First-principles data

Q: What does DFT (PBEsol) give for YCuO2 (space group R-3m) (on the lattice of ScCuO2)?
A: The average distance from each atom to its closest neighbor is 1.844 angstrom and the ⟨d⟩ from the Y site to its 6 NNs is 2.142 angstrom.

Q: What does DFT (PBEsol) give for CsBr (cesium bromide) (space group Fm-3m) (on the lattice of CsI)?
A: The average distance from each atom to its closest neighbor is 3.823 angstrom and the ⟨d⟩ from the Br site to its 6 NNs is 3.823 angstrom.

Q: What does DFT (PBEsol) give for Ni3Si (trinickel silicide) (space group Pm-3m) (-2.4% uniaxial strain along [110], other dimensions held)?
A: The average distance from each atom to its closest neighbor is 2.389 angstrom, the minimum first-shell distance around Si is 2.389 angstrom and the first-shell Si bond distance (max.) is 2.447 angstrom.

Task: estimate the DFT (PBEsol) result for MgBNi3 (space group Pm-3m) (on the lattice of MgCNi3).
Answer: average distance from each atom to its closest neighbor 2.043 angstrom and ⟨d⟩ from the B site to its 6 NNs 1.887 angstrom

Q: What does DFT (PBEsol) give for NiI (nickel monoiodide) (space group Fm-3m)?
A: The average distance from each atom to its closest neighbor is 2.669 angstrom, the cell length a is 5.338 angstrom and the ⟨d⟩ from the I site to its 6 NNs is 2.669 angstrom.

Task: estimate the DFT (PBEsol) result for RhMg (space group Pm-3m) (on the lattice of RhAl).
Answer: average distance from each atom to its closest neighbor 2.574 angstrom and ⟨d⟩ from the Mg site to its 8 NNs 2.574 angstrom

Q: What does DFT (r2SCAN) give for AlTiCN (space group R3m) (on the lattice of AlZrCN)?
A: The average distance from each atom to its closest neighbor is 2.145 angstrom and the ⟨d⟩ from the Ti site to its 6 NNs is 2.236 angstrom.

Q: What does DFT (PBEsol) give for YSe (yttrium monoselenide) (space group Fm-3m) (on the lattice of YS)?
A: The average distance from each atom to its closest neighbor is 2.729 angstrom and the ⟨d⟩ from the Se site to its 6 NNs is 2.729 angstrom.

Task: estimate the DFT (PBEsol) result for HfMoN (space group P3m1) (on the lattice of HfMoC).
Answer: average distance from each atom to its closest neighbor 2.156 angstrom and ⟨d⟩ from the N site to its 6 NNs 2.170 angstrom

Task: estimate the DFT (PBEsol) result for InP (indium phosphide) (-1.5% biaxial strain in the (001) plane, other dimensions held).
Answer: average distance from each atom to its closest neighbor 2.521 angstrom, minimum first-shell distance around In 2.521 angstrom and first-shell In bond distance (max.) 2.521 angstrom

Task: estimate the DFT (PBEsol) result for CaRu2P2 (space group I4/mmm) (on the lattice of LaRu2P2).
Answer: average distance from each atom to its closest neighbor 2.493 angstrom and ⟨d⟩ from the Ca site to its 16 NNs 3.265 angstrom

Q: What does DFT (PBEsol) give for antiperovskite MgCNi3 (-3.6% biaxial strain in the (001) plane, other dimensions held)?
A: The average distance from each atom to its closest neighbor is 1.982 angstrom, the minimum first-shell distance around Mg is 2.571 angstrom and the first-shell Mg bond distance (max.) is 2.620 angstrom.

Q: What does DFT (PBEsol) give for TaMoCO (space group P3m1) (on the lattice of TaMoCN)?
A: The average distance from each atom to its closest neighbor is 2.161 angstrom and the ⟨d⟩ from the O site to its 6 NNs is 2.258 angstrom.

Task: estimate the DFT (PBEsol) result for antifluorite sodium selenide (+1% biaxial strain in the (111) plane, other dimensions held).
Answer: average distance from each atom to its closest neighbor 2.938 angstrom, minimum first-shell distance around Na 2.938 angstrom and first-shell Na bond distance (max.) 2.956 angstrom

Task: estimate the DFT (PBEsol) result for NaYS2 (sodium yttrium sulfide) (space group R-3m) (on the lattice of NaInS2).
Answer: average distance from each atom to its closest neighbor 2.717 angstrom and ⟨d⟩ from the Y site to its 6 NNs 2.683 angstrom

Task: estimate the DFT (PBEsol) result for Sr2NH (strontium nitride hydride) (space group R-3m) (+2.4% uniaxial strain along [11-20], other dimensions held).
Answer: average distance from each atom to its closest neighbor 2.621 angstrom, minimum first-shell distance around N 2.560 angstrom and first-shell N bond distance (max.) 2.591 angstrom